First-principles data

Q: What does transition-state theory on rev-vdW-DF2//r2SCAN+rVV10 give for the reaction O-H* + Ru(EtCp)2 → O-Ru(EtCp)* + EtCpH (Ru(EtCp)2 = bis(ethylcyclopentadienyl)ruthenium) at a full inhibitor layer of CF3COOH (bound by CF3COOH + OH* → C2O2F3* + H2O; 3.4 per nm²) on a-SiO2 slab with 4.1 surface OH per nm² (1.45 nm² cell, gas at 10 Pa) (remark: not checked against measurements; a higher saddle may lie on the way; crowded by its periodic images; from a constrained structure, not a true saddle; one patch of a glass that a learned potential made; the separated products may be too high; the slab has a lower form; with estimated vibrations)?
A: The log10 of the net rate per site in s⁻¹ at 150 °C, ignoring competing reactions is -39.1, the log10 of the net rate per site in s⁻¹ at 250 °C, ignoring competing reactions is -32.3 and the log10 of the net rate per site in s⁻¹ at 350 °C, ignoring competing reactions is -27.6.